{"formula": "tetragonal ordered CaPd2Sn0.5Ge1.5", "sg": "P-4m2, tetragonal", "case": "Si-on-Ge substitution (Si(Ge)) (4-fold site), 1 in 12", "xc": "DFT-r2SCAN", "lattice parameter along the a axis [Å]": 4.295, "c lattice constant [Å]": 10.57, "average bond length at the dopant site (4 nearest neighbors) [Å]": 2.537, "volume change per atom [%]": -0.414}
{"formula": "hexagonal At2 Sn1", "sg": "P63mc, hexagonal", "case": "2D sheet, 3 layers", "xc": "r2SCAN+rVV10", "ionisation energy [eV]": 5.4}
{"formula": "tetragonal Pd1 Ru1 Ti4(101)", "sg": "P4/mmm, tetragonal", "case": "5.8 Å film", "xc": "DFT-r2SCAN", "average nearest-neighbour interatomic distance [Å]": 2.564, "vertical distance between the film's topmost and bottommost nuclei [Å]": 4.876, "separation of the closest pair of atoms [Å]": 2.398}
{"formula": "tetragonal lithium chloride(101)", "sg": "P42/mnm, tetragonal", "case": "10.1 Å film", "xc": "DFT-r2SCAN", "surface formation energy [J m-2]": 0.3}
{"formula": "SnGe2SiSe8", "sg": "P2", "xc": "DFT-HSE06", "shear modulus (VRH average) [GPa]": 11.86, "polycrystalline Young's modulus (Hill) [GPa]": 28.98, "Poisson's ratio ν_H in the Hill approximation": 0.221, "aggregate compressional wave velocity V_P [km/s]": 2.759, "transverse wave speed c_T in a polycrystalline solid [km/s]": 1.650, "θ_D from elastic constants [K]": 176.3}
{"formula": "tetragonal ordered Hf0.5Zr0.5SnS4(100)", "sg": "I-4m2, tetragonal", "case": "4.2 Å film", "xc": "r2SCAN+D3(BJ)-ATM", "electron affinity [eV]": 4.3}
{"formula": "AgHg2BSe4", "sg": "I-4", "xc": "DFT-r2SCAN", "theoretical E_gap (HOMO-LUMO) [eV]": 0.093}
{"formula": "monoclinic S4 Se1 Te1 Zn6", "sg": "Cm, monoclinic", "xc": "DD-RSH-CAM", "theoretical width of the largest electronic gap close to E_F [eV]": 2.462, "theoretical E_gap (HOMO-LUMO) [eV]": 2.462}
{"formula": "tetragonal Ge1 Sb1 Ta1", "sg": "P4/nmm, tetragonal", "xc": "r2SCAN+SOC", "theoretical electronic band gap [eV]": 0.0}
{"formula": "tetragonal Cu2 La1 P2(100)", "sg": "I4/mmm, tetragonal", "case": "11.6 Å film", "xc": "DFT (LDA)", "work function [eV]": 4.3}
{"formula": "AsSe2", "case": "sheet", "xc": "mBEEF", "electron affinity [eV]": 4.2}
{"formula": "hexagonal aluminum diboride(11-20)", "sg": "P6/mmm, hexagonal", "case": "7.5 Å film", "xc": "SevenNet-0 (machine-learned potential)", "surface formation energy [J m-2]": 1.5}
{"formula": "Hg2Zn3Se5", "sg": "Cm", "case": "Fe substituting for Zn (site 1 of 3), 1 in 9", "xc": "r2SCAN+rVV10", "theoretical E_gap (HOMO-LUMO) [eV]": 0.000}
{"formula": "orthorhombic ordered VTa0.5Nb0.5O4", "sg": "Immm, orthorhombic", "xc": "DFT-r2SCAN", "atomic volume [Å^3/atom]": 11}
{"formula": "C54 titanium disilicide", "sg": "Fddd, orthorhombic", "case": "Mg-on-Si substitution (Mg(Si)), 1 in 24", "xc": "r2SCAN+SOC", "DOS near E_F (about ±0.4 eV) [states/eV per atom]": 0.392}
{"formula": "Ba2VO4", "sg": "I4/mmm", "case": "(001) surface, 19.9 Å film", "xc": "DFT-HSE06", "largest single-site spin moment (m_max) [μ_B]": 0.977}
{"formula": "rhombohedral La1 Rb1 Se2", "sg": "R-3m, rhombohedral", "case": "Br-on-Se substitution (Br(Se)), 6.25% Br", "xc": "DFT-r2SCAN", "theoretical width of the largest electronic gap close to E_F [eV]": 2.477, "theoretical E_gap (HOMO-LUMO) [eV]": 0.000}
{"formula": "trigonal Cd3 Se2 Te4 Zn3", "sg": "P3m1, trigonal", "case": "In-on-Zn substitution (In(Zn)) (site 2 of 3), 1 in 9", "xc": "DFT-PBEsol", "remark": "doubtful: the k-mesh, or the interpolation on it, may be too coarse", "substitutional energy [eV]": 0.8}
{"formula": "tetragonal Br2 Cl4 K2 Mn1", "sg": "I4/mmm, tetragonal", "xc": "OFR2", "theoretical width of the largest electronic gap close to E_F [eV]": 0.784, "theoretical E_gap (HOMO-LUMO) [eV]": 0.784}
{"formula": "Mg3HfZr12", "sg": "P4/mmm", "xc": "DFT-PBEsol", "DOS near E_F (about ±0.4 eV) [states/eV per atom]": 1.091}
{"formula": "In2Ga5Sb7", "sg": "R3m", "case": "neutral In vacancy (site 2 of 2), 42-atom cell", "xc": "SOGGA11", "theoretical E_gap (HOMO-LUMO) [eV]": 0.000}
{"formula": "orthorhombic Al5 As3 Ga1 P3", "sg": "Pmm2, orthorhombic", "xc": "DFT-r2SCAN", "lattice parameter along the a axis [Å]": 3.940, "b lattice parameter [Å]": 3.941, "c lattice constant [Å]": 16.70}
{"formula": "cubic Bi1 N2 Sb1 Sr6", "sg": "Fm-3m, cubic", "case": "neutral Kr at an interstitial site (Kr(i)), 30-atom cell", "xc": "DFT-r2SCAN", "theoretical E_gap (HOMO-LUMO) [eV]": 0.091}
{"formula": "monoclinic Hf1 S2 Te2 V1", "sg": "P2/m, monoclinic", "case": "Sb-on-Te substitution (Sb(Te)), 1 in 8", "xc": "DFT-r2SCAN", "remark": "doubtful: it includes the strain energy of another functional's geometry", "substitutional energy [eV]": 1.2}